Computed values

At the hybrid DFT (HSE06) level, intermetallic TiRu2Al3 (space group #6) shows a mean atomic volume of 14.6 Å³ per atom.